Calculated properties

HSE06 predicts that Zn on Al's site next to interstitial H in alpha-Al2O3 [R-3c] (charge +1, spin 1/2, about C1 symmetry, nucleus: O with 3 Al at 1.89 to 1.98 Å, with the most spin) has a local p-channel spin population (PAW-sphere projection) of 0.596 electrons.